{"compound": "non-crystalline InGaZnO4", "system": "O atom (bonded to 1 In, 1 Ga and 2 Zn; 3.90 Å from the defect) at interstitial H (charge -1; as H on metal; nearest metals Zn at 1.7 Å, Zn at 1.8 Å, Ga at 3.0 Å, Ga at 3.0 Å and Zn at 3.2 Å)", "method": "LAK on r²SCAN geometries", "remark": "such values missed their lab check; a learned potential made the glass; usually not the lowest form at this charge; the sign means little, as η is near 1", "quadrupole coupling C_Q of ¹⁷O [MHz]": -1.45}